First-principles data

o-HfO2 (Pca2_1, no. 29), fluorine substitutional on oxygen, charge 0, spin 1/2, on the O site with 3 Hf at a mean 2.10 Å, about C1 symmetry, nucleus: Hf with 7 O at 2.03 to 2.27 Å, 5.77 Å from the atom with the most spin by r²SCAN on HSE06 geometries (remark: hardly checked against measurements for such a metal; this charge is never the stable one; the electron may be partly the host's own; the orbital term is left out, and may be large; the isotropic part lacks core polarization) -> isotropic hyperfine coupling constant of ¹⁷⁷Hf 13.3 MHz, dipolar ¹⁷⁷Hf hyperfine coupling constant T (A∥ = a_iso + 2T) 0.32 MHz
monoclinic hafnium zirconium oxide HfZrO4 (Pc, no. 7), titanium substitutional on hafnium, polar orthorhombic phase, Hf and Zr in alternate (001) planes, charge +2, spin 1, about C1 symmetry, nucleus: Hf with 7 O at 2.11 to 2.22 Å, 3.28 Å from the atom with the most spin by r²SCAN on HSE06 geometries (remark: hardly checked against measurements for such a metal; a lower, rearranged state exists; the isotropic part lacks core polarization) -> isotropic hyperfine coupling constant of ¹⁷⁷Hf -7.33 MHz, dipolar ¹⁷⁷Hf hyperfine coupling constant T (A∥ = a_iso + 2T) -0.28 MHz